Nb8V (I4/mmm), W substituting for Nb (14-fold site), 4.17% W by HSE06 => density of states within about 0.4 eV of the Fermi level 1.123 states/eV per atom
Fe6Co3PtNi2 (P4/mmm) by TM => density of states within about 0.4 eV of the Fermi level 0.848 states/eV per atom, spin polarisation near the Fermi level -59.37 %, largest spin moment on one atom 2.805 μB
Mg14InBi (P4/mmm) by AM05 => density of states within about 0.4 eV of the Fermi level 0.418 states/eV per atom
Pt2Pd5 intermetallic (C2/m), neutral point defect V_Pd (next to 6 Pd and 6 Pt), 28-atom cell by PBEsol => density of states within about 0.4 eV of the Fermi level 1.585 states/eV per atom
Hf5Zn intermetallic (Cmmm), point defect Zr_Hf (site 1 of 3), 1 in 30 by r2SCAN => density of states within about 0.4 eV of the Fermi level 0.947 states/eV per atom
BaSr2Zn intermetallic (P4mm), neutral point defect V_Zn, 32-atom cell by HISS => density of states within about 0.4 eV of the Fermi level 0.913 states/eV per atom
Pt3Cu2 intermetallic (P4/m), neutral point defect Cu_Pt (next to 4 Cu and 8 Pt), 30-atom cell by r2SCAN => density of states within about 0.4 eV of the Fermi level 0.882 states/eV per atom
ZrV2B2 (I4/mmm), Ta substituting for V, 1 in 10 by HSE06 => density of states within about 0.4 eV of the Fermi level 0.368 states/eV per atom